First-principles data

C14H20CaO2 in No. 43
functional: r2SCAN+rVV10
hydrostatic pressure coefficient of the energy gap: -59.7 meV/GPa
theoretical volume deformation potential of the band gap a_V: 0.70 eV
theoretical direct band gap deformation potential ∂E_g,dir/∂ln V: 0.55 eV
modulus of hydrostatic compression: 11.7 GPa

PbF2 in No. 225
functional: r²SCAN
hydrostatic pressure coefficient of the energy gap: -4.8 meV/GPa
theoretical volume deformation potential of the band gap a_V: 0.37 eV
theoretical direct band gap deformation potential ∂E_g,dir/∂ln V: 0.25 eV
modulus of hydrostatic compression: 77.3 GPa
experiment: bulk modulus = 60.17 GPa (fluorite, 298 K, adiabatic, from single-crystal elastic constants, resonance)